Computed values

Within r2SCAN+rVV10, VNi$_3$P$_3$ (vanadium nickel phosphide) [Cmcm, orthorhombic] is found to have a volume per atom of 12.2 Å³/atom.

Within r2SCAN, Cu$_3$MoO$_3$ (copper molybdenum oxide) [P-1, triclinic] is found to have a volume per atom of 12.7 Å³/atom.

CaSn3Ta2O12 [C2/c] was studied in r2SCAN+rVV10, where its volume per atom equals 12.2 Å³/atom.

ZrSi$_3$ (zirconium silicide) [Cmcm, orthorhombic] was studied in r2SCAN, where its volume per atom equals 16.6 Å³/atom.

Within r2SCAN, ordered Hf$_{0.25}$Zr$_{0.75}$O$_2$ [P-1, triclinic] is found to have a volume per atom of 11.7 Å³/atom.

Within r2SCAN+rVV10, NbCrP3 [P21/m] is found to have a volume per atom of 15.2 Å³/atom.

Within r2SCAN, BaFe2GeSe6 [P-1] is found to have a volume per atom of 28.2 Å³/atom.

GeS$_3$ [C2, monoclinic] was studied in r2SCAN+rVV10, where its volume per atom equals 24.3 Å³/atom.